K6RhF12 [P-1] was studied in r²SCAN, where its magnetisation equals 0.099 T.